DFT results

According to r2SCAN+rVV10, one Kr atom in amorphous GeS2 (at one cell's lowest site, centred 3.7 Å from the nearest atom of the undisturbed glass, closest contact Kr to S 3.71 Å, at rest) (remark: a learned potential made the glass) has a Bader charge on Kr of 0.00 e, a maximum displacement magnitude among the glass matrix atoms of 0.02 angstrom and a ΔE_strain of the amorphous host of 0.00 eV.